Computed values

We ran OFR2 on SrRh2As2 (I4/mmm) (+2.4% uniaxial strain along [001]) and found that its N(E) within ~0.2 eV of EF is 0.556 states/eV per atom, its total energy per atom referenced to zero strain is 1.364 meV/atom and its stress along the uniaxial loading direction (positive for tension) is 1.387 GPa.
We ran DFT (LDA) on MgFeNi2C (P4/mmm) and found that its N(E) within ~0.2 eV of EF is 0.556 states/eV per atom and its maximum site-projected spin moment is 0.000 μB.
When Sc2IrCu (Fm-3m) is calculated with LAK, the N(E) within ~0.2 eV of EF is 0.545 states/eV per atom and the mean Fermi speed is 5.059 10⁵ m/s.
We ran DFT-PBEsol on MnCoPtNi intermetallic (Pmmm) (under biaxial strain of -1.5% in the (001) plane) and found that its N(E) within ~0.2 eV of EF is 1.103 states/eV per atom, its mean Fermi speed is 2.734 10⁵ m/s, its spin polarization P close to the Fermi level is 37.72 %, its maximum site-projected spin moment is 2.809 μB, its total energy per atom referenced to zero strain is 6.120 meV/atom and its average in-plane normal stress (+ tensile, − compressive) is -5.636 GPa.
We ran DFT-r2SCAN on ScNiZn4 intermetallic (P-6m2) (in the YNiZn4 lattice) and found that its N(E) within ~0.2 eV of EF is 0.542 states/eV per atom, its unscreened plasma energy averaged over polarisation directions is 4.464 eV, its Drude plasma frequency for light polarized in the basal plane is 4.020 eV, its Drude plasma energy ħω_p along the c axis is 5.239 eV, its bulk resistivity × MFP, directional mean is 12.48 10⁻¹⁶ Ω m² and its bulk resistivity × MFP, basal plane is 14.26 10⁻¹⁶ Ω m².
We ran DFT-PBEsol on CoMn3Ni4 (P4/mmm) (remark: not the ground state) and found that its N(E) within ~0.2 eV of EF is 1.339 states/eV per atom, its spin polarization P close to the Fermi level is 10.98 %, its shear modulus (VRH average) is 120.3 GPa, its E_Hill is 304.7 GPa, its elastic stiffness coefficient c11 is 403.4 GPa and its elastic stiffness coefficient c12 is 45.51 GPa.
We ran AM05 on La3YBi4 (Cmmm) (+6.75% shear strain between [100] and [001]) and found that its N(E) within ~0.2 eV of EF is 0.149 states/eV per atom.
When SrMgAu2 (P4/mmm) is calculated with DFT (LDA), the N(E) within ~0.2 eV of EF is 0.451 states/eV per atom.
When NbMo4Si (niobium molybdenum silicide) (Amm2) (uniaxial strain ε = +1% along [001]) is calculated with DFT-r2SCAN, the N(E) within ~0.2 eV of EF is 0.789 states/eV per atom, the total energy per atom referenced to zero strain is 1.076 meV/atom and the stress along the uniaxial loading direction (positive for tension) is 2.278 GPa.
When HfZr2Cu intermetallic (P4/mmm) (under biaxial strain of +1.6% in the (001) plane) is calculated with DFT (LDA), the N(E) within ~0.2 eV of EF is 0.873 states/eV per atom, the mean Fermi speed is 3.077 10⁵ m/s, the total energy per atom referenced to zero strain is 3.882 meV/atom and the average in-plane normal stress (+ tensile, − compressive) is 1.934 GPa.
When TaMo8 intermetallic (I4/mmm) is calculated with DFT-r2SCAN, the N(E) within ~0.2 eV of EF is 0.483 states/eV per atom.
When AuAs (I4/mmm) (on the lattice of AuSb) is calculated with DFT-HSE06, the N(E) within ~0.2 eV of EF is 0.332 states/eV per atom and the mean Fermi speed is 10.07 10⁵ m/s.
We ran BEEF-vdW on Zr2SSe2Te (P3m1) and found that its N(E) within ~0.2 eV of EF is 0.198 states/eV per atom.
When YPd intermetallic (Cmcm) (uniaxial strain ε = +1.2% along [010]) is calculated with DFT-PBEsol, the N(E) within ~0.2 eV of EF is 0.677 states/eV per atom, the mean Fermi speed is 4.789 10⁵ m/s, the total energy per atom referenced to zero strain is 0.996 meV/atom and the stress along the uniaxial loading direction (positive for tension) is 1.052 GPa.
We ran DFT-PBEsol on Zr3RhCu2Al3 intermetallic (P-62m) and found that its N(E) within ~0.2 eV of EF is 0.804 states/eV per atom, its shear modulus (VRH average) is 68.08 GPa, its E_Hill is 175.9 GPa, its elastic stiffness coefficient c11 is 220.0 GPa, its elastic stiffness coefficient c12 is 87.11 GPa and its elastic stiffness coefficient c13 is 116.8 GPa.
We ran MS1 on Y4GaSi3 (yttrium gallium silicide) (Cm) and found that its N(E) within ~0.2 eV of EF is 0.558 states/eV per atom.
When TiSn2 (I4/mmm) is calculated with BEEF-vdW, the N(E) within ~0.2 eV of EF is 1.102 states/eV per atom, the mean Fermi speed is 3.899 10⁵ m/s, the unscreened plasma energy averaged over polarisation directions is 5.106 eV, the Drude plasma frequency for light polarized in the basal plane is 5.240 eV, the Drude plasma energy ħω_p along the c axis is 4.828 eV and the bulk resistivity × MFP, directional mean is 9.559 10⁻¹⁶ Ω m².
When NbTiSi (niobium titanium silicide) (I4/mmm) (in the HfTiSi lattice) is calculated with DFT-PBEsol, the N(E) within ~0.2 eV of EF is 0.735 states/eV per atom.
We ran rev-vdW-DF2 on Ca2RuIrGaSi (Pmm2) (+2.25% [010]/[100] shear strain) and found that its N(E) within ~0.2 eV of EF is 0.335 states/eV per atom, its total energy per atom referenced to zero strain is 2.324 meV/atom and its shear stress τ is 1.595 GPa.
We ran DFT-PBEsol on Sc3Si2 (scandium silicide) (P4/mbm) and found that its N(E) within ~0.2 eV of EF is 1.074 states/eV per atom.
When Ti4InC2S (P-6m2) is calculated with DFT-HSE06, the N(E) within ~0.2 eV of EF is 0.202 states/eV per atom.
When La2In3Ge (lanthanum indium germanide) (Pmm2) is calculated with DFT-HSE06 (remark: doubtful), the N(E) within ~0.2 eV of EF is 0.379 states/eV per atom.
When SrMg5 intermetallic (F-43m) is calculated with rMS-RPBEl, the N(E) within ~0.2 eV of EF is 0.507 states/eV per atom.
We ran DFT (LDA) on Hf3TiCN3 (I4mm) and found that its N(E) within ~0.2 eV of EF is 0.298 states/eV per atom.